First-principles data

Q: What does RPBE give for a trivalent silicon center bonded to one Si and two O atoms near the interface in SiO2-covered Si0.75Ge0.25(110) strained to match Si (1.4 Å into the amorphous SiO2 from interface 1, total charge 0, reaction: Si• + HCl → Si-Cl + H) (remark: one path at one site in one model; not checked against measurements)?
A: The forward barrier is 0.49 eV, the reverse barrier is 0.34 eV and the reaction energy (final less initial state) is 0.14 eV.

Q: What does r2SCAN+rVV10//rev-vdW-DF2 give for the reaction SiH2CH3* → SiHCH3* + H* on Si-terminated CoSi2(111) (remark: the same calculation in rev-vdW-DF2 missed its lab check; the top lies below the separated reactants or products)?
A: The activation barrier from the adsorbed reactant is -0.01 eV.